compound; system; theory; remark; ¹⁷O quadrupolar coupling constant C_Q [MHz]
a-InGaZnO4 model prepared by cooling at 270 K/ps; O atom (bonded to 3 Ga at 1.82 to 1.99 Å), defect-free, melt-quenched sample 6; r2SCAN with semicore states; "such values missed their lab check; a learned potential made the glass"; 5.77